Simulation summary

Compound & System & Method & Remark & Contact hyperfine parameter for O-17 [MHz] & Principal ¹⁷O hyperfine coupling constant of smallest magnitude [MHz] & ¹⁷O hyperfine principal value (intermediate in magnitude) [MHz] & ¹⁷O hyperfine principal value (largest in magnitude) [MHz] \\
\hline
amorphous Ga-Zn oxide (Ga:Zn = 2:1) & O atom (neighbours Ga at 1.84 Å (which has 4 O), Ga at 1.85 Å (4 O), Ga at 2.14 Å (3 O); 3.83 Å from the defect) at an O vacancy holding one H (charge 0; as H on metal; the missing O was bonded to 2 Ga and 1 Zn; nearest metals Ga at 1.8 Å, Zn at 2.0 Å, Ga at 2.4 Å, Ga at 2.6 Å and Zn at 3.2 Å) & HSE06 on r2SCAN geometries & not checked against measurements; a learned potential made the glass; it may ionize in a larger cell; this form is never the stable one in HSE06 & -103 & -94.0 & -95.0 & -119 \\
amorphous gallium zinc oxide with an atomic Ga:Zn ratio of 5:1 & O atom (neighbours Ga at 1.87 Å (which has 4 O), Ga at 1.89 Å (5 O), Ga at 2.07 Å (5 O); 4.46 Å from the defect) at an O vacancy holding one H (charge 0; as H on metal; the missing O was bonded to 3 Ga; nearest metals Ga at 1.5 Å, Ga at 2.9 Å, Ga at 3.1 Å, Ga at 3.2 Å and Ga at 3.3 Å) & r²SCAN & not checked against measurements; a learned potential made the glass; this form is never the stable one in HSE06 & -77.0 & -64.0 & -64.0 & -104 \\